DFT results

Within r²SCAN on HSE06 geometries, fluorine incorporated on the oxygen sublattice complexed with carbon incorporated on the oxygen sublattice in HfO<sub>2</sub> (hafnium(IV) oxide) in #29 (charge 0, spin 1/2, on the O site with 3 Hf at a mean 2.10 Å and the O site with 4 Hf at a mean 2.18 Å, about C1 symmetry, nucleus: Hf with 6 O at 2.07 to 2.30 Å and 1 C at 2.23 Å, 2.23 Å from the atom with the most spin) (remark: this charge is never the stable one; the electron may be partly the host's own; the isotropic part lacks core polarization) is found to have an A<sub>iso</sub>(¹⁷⁷Hf) of 85.8 MHz and an axial part (A∥ − A<sub>iso</sub>)/2 of the ¹⁷⁷Hf hyperfine tensor of 13.1 MHz.